PBEsol run on GaAlBP3 in Cm, no. 8, keeping the GaAlBAs3 lattice finished: directional harmonic mean hole mass ⟨1/mh*⟩⁻¹ = 0.240 mₑ, arithmetic mean of the Voigt and Reuss shear moduli = 56.37 GPa, E_Hill = 127.3 GPa, ν_VRH = 0.129, longitudinal wave velocity of the polycrystalline aggregate = 6.795 km s⁻¹
r2SCAN+D3(BJ) run on C5H5NO in P41212, no. 92, under 2 GPa pressure finished: directional harmonic mean hole mass ⟨1/mh*⟩⁻¹ = 2.843 mₑ